* hydroxyl-terminated α-Al2O3(0001) at a bridging OH coverage of 15.3 nm⁻², Al atom (in C4H10Al; bonded to 2 C, and to 2 O of the surface) of the adsorbed product of the step O-H* + AlEt3 → O-AlEt2* + C2H6, surface coverage 0.73 nm⁻²: r2SCAN on r2SCAN+rVV10 geometries (remark: the product may have lower forms) Bader atomic charge q(Al) in the electronic ground state 2.37 e, Bader charge on Al in the core-hole state, including the charge of the hole 2.54 e, increase in the adsorbate's Bader electron population with the core hole (an overestimate of the charge transfer) 0.27